First-principles data

According to HSE06, F on C's site next to Ga on Si's site in 4H-SiC (P63mc) (in its lowest form at each charge) (remark: not checked against measurements) has a change in defect formation energy at -1.5% volumetric strain under hydrostatic deformation, charge state 0 of 179 meV, a change in defect formation energy at +1.5% volumetric strain under hydrostatic deformation, charge state 0 of -180 meV, an E_form(ε_biax = -2%) − E_form(ε_biax = 0), (001) plane, q = 0 of 39 meV, an E_form(ε_biax = +2%) − E_form(ε_biax = 0), (001) plane, q = 0 of -201 meV, a change in defect formation energy at -1% strain under uniaxial stress along [100] for charge state 0, most favorable orientation of -68 meV and a change in defect formation energy at +1% strain under uniaxial stress along [100] for charge state 0, most favorable orientation of -76 meV. At the HSE06 level, a vacancy–yttrium defect pair (V_O–Y_Hf) in baddeleyite-type HfO2 (in its lowest form at each charge) (remark: not checked against measurements) shows an E_f(strained) − E_f(unstrained) for q = -1 at E_F = E_VBM, hydrostatic ΔV/V_0 = -1.5% of 90 meV, an E_f(strained) − E_f(unstrained) for q = -1 at E_F = E_VBM, hydrostatic ΔV/V_0 = +1.5% of -79 meV, a strain-induced shift in formation energy under -2% in-plane biaxial strain on (001), q = -1, E_F = E_VBM of 224 meV, a strain-induced shift in formation energy under +2% in-plane biaxial strain on (001), q = -1, E_F = E_VBM of -214 meV, a ΔE_f (q = -1, E_F = E_VBM) at -1% strain under uniaxial stress along [100] of 54 meV and a ΔE_f (q = -1, E_F = E_VBM) at +1% strain under uniaxial stress along [100] of -58 meV. At the HSE06 level, an yttrium–aluminum defect pair (Y_Zr–Al_Zr) in HfZrO4 (Pc) (an ordered alloy, in its lowest form at each charge) (remark: not checked against measurements) shows a change in defect formation energy at -1.5% volumetric strain under hydrostatic deformation, charge state 0 of 121 meV, a change in defect formation energy at +1.5% volumetric strain under hydrostatic deformation, charge state 0 of -131 meV, an E_form(ε_biax = -2%) − E_form(ε_biax = 0), (001) plane, q = 0 of 88 meV, an E_form(ε_biax = +2%) − E_form(ε_biax = 0), (001) plane, q = 0 of -186 meV, a change in defect formation energy at -1% strain under uniaxial stress along [100], charge state 0 of 9 meV and a change in defect formation energy at +1% strain under uniaxial stress along [100], charge state 0 of -19 meV. According to HSE06, a hafnium–carbon defect pair (Hf_Al–C_O) in alpha-Al2O3 (in its lowest form at each charge) (remark: the supercell may bias an open shell's anisotropy; not checked against measurements) has a change in defect formation energy at -1.5% volumetric strain under hydrostatic deformation, charge state 0 of 376 meV, a change in defect formation energy at +1.5% volumetric strain under hydrostatic deformation, charge state 0 of -366 meV, an E_form(ε_biax = -2%) − E_form(ε_biax = 0), (001) plane, q = 0 of 850 meV, an E_form(ε_biax = +2%) − E_form(ε_biax = 0), (001) plane, q = 0 of -808 meV, a change in defect formation energy at -1% strain under uniaxial stress along [100] for charge state 0, most favorable orientation of 144 meV and a change in defect formation energy at +1% strain under uniaxial stress along [100] for charge state 0, most favorable orientation of -147 meV. At the HSE06 level, a vacancy–silicon defect pair (V_P–Si_In) in zinc-blende InP (F-43m) (in its lowest form at each charge) (remark: the pair may not be bound) shows an E_f(strained) − E_f(unstrained) for q = +2 at E_F = E_VBM, hydrostatic ΔV/V_0 = -1.5% of -23 meV, an E_f(strained) − E_f(unstrained) for q = +2 at E_F = E_VBM, hydrostatic ΔV/V_0 = +1.5% of 5 meV, an E_f(ε) − E_f(0) for charge state q = +2 with E_F at the VBM, biaxial strain ε = -2% in the (001) plane, most favorable orientation of 82 meV, an E_f(ε) − E_f(0) for charge state q = +2 with E_F at the VBM, biaxial strain ε = +2% in the (001) plane, most favorable orientation of 232 meV, a formation energy at -1% strain under [110] uniaxial stress relative to the unstrained crystal, charge state +2, energetically most favourable orientation, Fermi level at the valence band maximum of 80 meV and a formation energy at +1% strain under [110] uniaxial stress relative to the unstrained crystal, charge state +2, energetically most favourable orientation, Fermi level at the valence band maximum of 48 meV. According to HSE06, C on N's site next to Zn on Al's site in wurtzite AlN (P63mc) (in its lowest form at each charge) (remark: the pair may not be bound; not checked against measurements) has an E_f(strained) − E_f(unstrained) for q = -2 at E_F = E_VBM, hydrostatic ΔV/V_0 = -1.5% of 173 meV, an E_f(strained) − E_f(unstrained) for q = -2 at E_F = E_VBM, hydrostatic ΔV/V_0 = +1.5% of -174 meV, a strain-induced shift in formation energy under -2% in-plane biaxial strain on (001), q = -2, E_F = E_VBM of 764 meV, a strain-induced shift in formation energy under +2% in-plane biaxial strain on (001), q = -2, E_F = E_VBM of -835 meV, a ΔE_f (q = -2, E_F = E_VBM) at -1% strain under uniaxial stress along [100] of 148 meV and a ΔE_f (q = -2, E_F = E_VBM) at +1% strain under uniaxial stress along [100] of -151 meV. At the HSE06 level, a silicon–silicon defect pair (Si_Ga–Si_As) in zinc-blende GaAs (in its lowest form at each charge) shows a change in defect formation energy at -1.5% volumetric strain under hydrostatic deformation, charge state 0 of -36 meV, a change in defect formation energy at +1.5% volumetric strain under hydrostatic deformation, charge state 0 of 35 meV, a strain-induced change in formation energy of the defect in charge state 0, most favourable orientation, (001) biaxial strain of -2% of -55 meV, a strain-induced change in formation energy of the defect in charge state 0, most favourable orientation, (001) biaxial strain of +2% of 55 meV, a change in defect formation energy at -1% strain under uniaxial stress along [110] for charge state 0, most favorable orientation of -14 meV and a change in defect formation energy at +1% strain under uniaxial stress along [110] for charge state 0, most favorable orientation of 13 meV. At the HSE06 level, B on Ga's site next to interstitial Be in wurtzite GaN (P63mc) (in its lowest form at each charge) (remark: not checked against measurements) shows a change in defect formation energy at -1.5% volumetric strain under hydrostatic deformation, charge state 0 of 59 meV, a change in defect formation energy at +1.5% volumetric strain under hydrostatic deformation, charge state 0 of -64 meV, an E_form(ε_biax = -2%) − E_form(ε_biax = 0), (001) plane, q = 0 of 307 meV, an E_form(ε_biax = +2%) − E_form(ε_biax = 0), (001) plane, q = 0 of -391 meV, a change in defect formation energy at -1% strain under uniaxial stress along [100] for charge state 0, most favorable orientation of -130 meV and a change in defect formation energy at +1% strain under uniaxial stress along [100] for charge state 0, most favorable orientation of -158 meV. According to HSE06, a zinc vacancy (V_Zn) in sphalerite ZnSe (in its lowest form at each charge) (remark: not checked against measurements) has an E_f(strained) − E_f(unstrained) for q = -1 at E_F = E_VBM, hydrostatic ΔV/V_0 = -1.5% of -67 meV. At the HSE06 level, an indium–copper defect pair (In_Zn–Cu_Zn) in zincite (ZnO) (in its lowest form at each charge) (remark: not checked against measurements) shows a change in defect formation energy at -1.5% volumetric strain under hydrostatic deformation, charge state 0 of 113 meV, a change in defect formation energy at +1.5% volumetric strain under hydrostatic deformation, charge state 0 of -116 meV, an E_form(ε_biax = -2%) − E_form(ε_biax = 0), (001) plane, q = 0 of 217 meV, an E_form(ε_biax = +2%) − E_form(ε_biax = 0), (001) plane, q = 0 of -278 meV, a change in defect formation energy at -1% strain under uniaxial stress along [100] for charge state 0, most favorable orientation of 27 meV and a change in defect formation energy at +1% strain under uniaxial stress along [100] for charge state 0, most favorable orientation of -45 meV. At the HSE06 level, a tantalum–chlorine defect pair (Ta_Zr–Cl_O) in m-ZrO2 (in its lowest form at each charge) (remark: the supercell may bias an open shell's anisotropy; not checked against measurements) shows a change in defect formation energy at -1.5% volumetric strain under hydrostatic deformation, charge state 0 of 54 meV, a change in defect formation energy at +1.5% volumetric strain under hydrostatic deformation, charge state 0 of -82 meV, an E_form(ε_biax = -2%) − E_form(ε_biax = 0), (001) plane, q = 0 of 438 meV, an E_form(ε_biax = +2%) − E_form(ε_biax = 0), (001) plane, q = 0 of -401 meV, a change in defect formation energy at -1% strain under uniaxial stress along [100], charge state 0 of 19 meV and a change in defect formation energy at +1% strain under uniaxial stress along [100], charge state 0 of -26 meV. According to HSE06, a vacancy–aluminum defect pair (V_O–Al_Sc) in C-type Sc2O3 (in its lowest form at each charge) (remark: the supercell may bias an open shell's anisotropy; not checked against measurements) has an E_f(strained) − E_f(unstrained) for q = +1 at E_F = E_VBM, hydrostatic ΔV/V_0 = -1.5% of -126 meV, an E_f(strained) − E_f(unstrained) for q = +1 at E_F = E_VBM, hydrostatic ΔV/V_0 = +1.5% of 114 meV, an E_f(ε) − E_f(0) for charge state q = +1 with E_F at the VBM, biaxial strain ε = -2% in the (001) plane, most favorable orientation of -182 meV, an E_f(ε) − E_f(0) for charge state q = +1 with E_F at the VBM, biaxial strain ε = +2% in the (001) plane, most favorable orientation of 190 meV, a formation energy at -1% strain under [110] uniaxial stress relative to the unstrained crystal, charge state +1, energetically most favourable orientation, Fermi level at the valence band maximum of -53 meV and a formation energy at +1% strain under [110] uniaxial stress relative to the unstrained crystal, charge state +1, energetically most favourable orientation, Fermi level at the valence band maximum of 31 meV. At the HSE06 level, a sulfur–indium defect pair (S_Ge–In_Ge) in diamond-cubic Ge (in its lowest form at each charge) shows an E_f(strained) − E_f(unstrained) for q = +1 at E_F = E_VBM, hydrostatic ΔV/V_0 = -1.5% of 75 meV, an E_f(strained) − E_f(unstrained) for q = +1 at E_F = E_VBM, hydrostatic ΔV/V_0 = +1.5% of -74 meV, an E_f(ε) − E_f(0) for charge state q = +1 with E_F at the VBM, biaxial strain ε = -2% in the (001) plane, most favorable orientation of 216 meV, an E_f(ε) − E_f(0) for charge state q = +1 with E_F at the VBM, biaxial strain ε = +2% in the (001) plane, most favorable orientation of 35 meV, a formation energy at -1% strain under [110] uniaxial stress relative to the unstrained crystal, charge state +1, energetically most favourable orientation, Fermi level at the valence band maximum of 93 meV and a formation energy at +1% strain under [110] uniaxial stress relative to the unstrained crystal, charge state +1, energetically most favourable orientation, Fermi level at the valence band maximum of 6 meV. At the HSE06 level, S on C's site next to a vacancy of C in C (Fd-3m) (in its lowest form at each charge) shows an E_f(strained) − E_f(unstrained) for q = -1 at E_F = E_VBM, hydrostatic ΔV/V_0 = -1.5% of 114 meV, an E_f(strained) − E_f(unstrained) for q = -1 at E_F = E_VBM, hydrostatic ΔV/V_0 = +1.5% of -120 meV, an E_f(ε) − E_f(0) for charge state q = -1 with E_F at the VBM, biaxial strain ε = -2% in the (001) plane, most favorable orientation of 85 meV, an E_f(ε) − E_f(0) for charge state q = -1 with E_F at the VBM, biaxial strain ε = +2% in the (001) plane, most favorable orientation of -572 meV, a formation energy at -1% strain under [110] uniaxial stress relative to the unstrained crystal, charge state -1, energetically most favourable orientation, Fermi level at the valence band maximum of -117 meV and a formation energy at +1% strain under [110] uniaxial stress relative to the unstrained crystal, charge state -1, energetically most favourable orientation, Fermi level at the valence band maximum of -263 meV. At the HSE06 level, Al on Si's site next to a vacancy of N in Si2N2O (Cmc21) (in its lowest form at each charge) (remark: not checked against measurements) shows a change in defect formation energy at -1.5% volumetric strain under hydrostatic deformation, charge state 0 of -10 meV, a change in defect formation energy at +1.5% volumetric strain under hydrostatic deformation, charge state 0 of -3 meV, an E_form(ε_biax = -2%) − E_form(ε_biax = 0), (001) plane, q = 0 of 24 meV, an E_form(ε_biax = +2%) − E_form(ε_biax = 0), (001) plane, q = 0 of -159 meV, a change in defect formation energy at -1% strain under uniaxial stress along [100], charge state 0 of 24 meV and a change in defect formation energy at +1% strain under uniaxial stress along [100], charge state 0 of -33 meV. According to HSE06, Mg on Al's site next to a vacancy of Al in rhombohedral LaAlO3 (R-3c) (in its lowest form at each charge) (remark: rough, as the host's stress is far from linear; not checked against measurements) has an E_f(strained) − E_f(unstrained) for q = -2 at E_F = E_VBM, hydrostatic ΔV/V_0 = -1.5% of 241 meV, an E_f(strained) − E_f(unstrained) for q = -2 at E_F = E_VBM, hydrostatic ΔV/V_0 = +1.5% of -259 meV, a strain-induced shift in formation energy under +2% in-plane biaxial strain on (001), q = -2, E_F = E_VBM of -964 meV, a formation energy at -1% strain under [100] uniaxial stress relative to the unstrained crystal, charge state -2, energetically most favourable orientation, Fermi level at the valence band maximum of -92 meV and a formation energy at +1% strain under [100] uniaxial stress relative to the unstrained crystal, charge state -2, energetically most favourable orientation, Fermi level at the valence band maximum of -160 meV. According to HSE06, a sodium–aluminum defect pair (Na_i–Al_Si) in low quartz (SiO2) (in its lowest form at each charge) (remark: not checked against measurements) has a change in defect formation energy at -1.5% volumetric strain under hydrostatic deformation, charge state 0 of 81 meV, a change in defect formation energy at +1.5% volumetric strain under hydrostatic deformation, charge state 0 of -76 meV, an E_form(ε_biax = -2%) − E_form(ε_biax = 0), (001) plane, q = 0 of 260 meV, an E_form(ε_biax = +2%) − E_form(ε_biax = 0), (001) plane, q = 0 of -227 meV, a change in defect formation energy at -1% strain under uniaxial stress along [100] for charge state 0, most favorable orientation of 49 meV and a change in defect formation energy at +1% strain under uniaxial stress along [100] for charge state 0, most favorable orientation of -82 meV. According to HSE06, a gallium–aluminum defect pair (Ga_Ge–Al_Ge) in rutile GeO2 (in its lowest form at each charge) (remark: the supercell may bias an open shell's anisotropy; not checked against measurements) has an E_f(strained) − E_f(unstrained) for q = -1 at E_F = E_VBM, hydrostatic ΔV/V_0 = -1.5% of 75 meV, an E_f(strained) − E_f(unstrained) for q = -1 at E_F = E_VBM, hydrostatic ΔV/V_0 = +1.5% of -75 meV, a strain-induced shift in formation energy under -2% in-plane biaxial strain on (001), q = -1, E_F = E_VBM of 132 meV, a strain-induced shift in formation energy under +2% in-plane biaxial strain on (001), q = -1, E_F = E_VBM of -93 meV, a ΔE_f (q = -1, E_F = E_VBM) at -1% strain under uniaxial stress along [100] of 22 meV and a ΔE_f (q = -1, E_F = E_VBM) at +1% strain under uniaxial stress along [100] of -10 meV.